DFT results

Sc4C2S (space group R-3m); DFT (r2SCAN) (remark: the magnetic order is undecided); highest magnetic moment on any atom: 0.04 Bohr magnetons; magnetization: 0.04 T; absolute DOS spin polarization at EF: 40 %
ZrVO4 (space group No. 88); r2SCAN+U (remark: the magnetic order is undecided); highest magnetic moment on any atom: 0.76 Bohr magnetons; magnetization: 0.18 T; energy advantage of parallel spin alignment over the best alternative arrangement: 1 meV per magnetic atom
Mn2Fe3Al4 (space group No. 164); DFT-PBEsol (remark: the magnetic order is undecided); highest magnetic moment on any atom: 1.66 Bohr magnetons; magnetization: 0.00 T; absolute DOS spin polarization at EF: 0.00 %; energy advantage of parallel spin alignment over the best alternative arrangement: -1 meV per magnetic atom
Ta2Ni3Si (space group P63/mmc); DFT (r2SCAN); highest magnetic moment on any atom: 0.57 Bohr magnetons; magnetization: 0.44 T; absolute DOS spin polarization at EF: 5 %; energy advantage of parallel spin alignment over the best alternative arrangement: 17 meV per magnetic atom